Formula	Symmetry	Theory	Result	experiment
Li2Al2SeTe3	C2	DFT-HSE06	mass per unit volume 3.906 g/cm3; average nearest-neighbor distance ⟨dNN⟩ 2.532 angstrom; a-axis length 12.98 angstrom; lattice parameter b 6.295 angstrom; unit-cell edge length c 6.198 angstrom; β (conventional cell) 117.2 deg	-
Au2ZnSiS2Te2	C2	DFT-HSE06	mass per unit volume 6.234 g/cm3; average nearest-neighbor distance ⟨dNN⟩ 2.358 angstrom; a-axis length 14.16 angstrom; lattice parameter b 5.234 angstrom; unit-cell edge length c 5.876 angstrom; β (conventional cell) 99.20 deg	-
BaGa2SeSTe2	Ama2	DFT-r2SCAN	mass per unit volume 4.711 g/cm3; average nearest-neighbor distance ⟨dNN⟩ 2.583 angstrom; a-axis length 11.69 angstrom; lattice parameter b 6.530 angstrom; unit-cell edge length c 11.88 angstrom; Se–neighbour distance averaged over the 2 closest atoms 2.436 angstrom	-
MgScCuAg3	R3m	DFT-r2SCAN	mass per unit volume 7.037 g/cm3; average nearest-neighbor distance ⟨dNN⟩ 2.763 angstrom; a-axis length 5.433 angstrom; unit-cell edge length c 12.64 angstrom; Cu–neighbour distance averaged over the 6 closest atoms 2.626 angstrom; Ag–neighbour distance averaged over the 6 closest atoms 2.686 angstrom	-
Fe2NiPd	Cmmm	DFT-PBEsol	mass per unit volume 9.528 g/cm3; average nearest-neighbor distance ⟨dNN⟩ 2.554 angstrom; a-axis length 5.109 angstrom; lattice parameter b 7.316 angstrom; unit-cell edge length c 2.581 angstrom; mean distance between the nickel site and the 12 closest atoms 2.574 angstrom	-
PdP2	C2/c	DFT-r2SCAN	mass per unit volume 5.524 g/cm3; average nearest-neighbor distance ⟨dNN⟩ 2.258 angstrom; a-axis length 6.892 angstrom; lattice parameter b 5.865 angstrom; unit-cell edge length c 5.886 angstrom; β (conventional cell) 121.7 deg	density 5.631 g/cm³ (monoclinic, single crystal, X-ray density, single-crystal X-ray diffraction)
PtS6F2	C2/m	r²SCAN+rVV10	mass per unit volume 3.978 g/cm3; average nearest-neighbor distance ⟨dNN⟩ 2.027 angstrom; a-axis length 8.167 angstrom; lattice parameter b 11.31 angstrom; unit-cell edge length c 4.107 angstrom; β (conventional cell) 110.5 deg	-
CaAgP	P63/mmc	DFT-r2SCAN	mass per unit volume 4.753 g/cm3; average nearest-neighbor distance ⟨dNN⟩ 2.716 angstrom; a-axis length 4.323 angstrom; unit-cell edge length c 7.724 angstrom; mean distance between the silver site and the 3 closest atoms 2.496 angstrom	-